DFT results

Calculations on Mg3Al (Fmmm) with HSE06 yield a cell volume per atom of 21.0 Å³/atom. With LDA, we obtain for rhombohedral PdO2 (R-3m, rhombohedral) (remark: doubtful) a direction-averaged hole mass mh (harmonic mean) of 4.533 mₑ. Calculations on hexagonal VNb5N6 (P-62m, hexagonal) with PET-OMat-S (machine-learned potential) yield a cell volume per atom of 10.6 Å³/atom. Calculations on tetragonal Hg2SnSiBi4 (I-4, tetragonal) with PBEsol yield a DOS within ~0.2 eV of EF of 0.170 states/eV per atom.